Simulation summary

DFT-r2SCAN predicts that AgAu2TeSe3I (Cm) has an average I-site bond length (2 nearest neighbors) of 2.841 Å.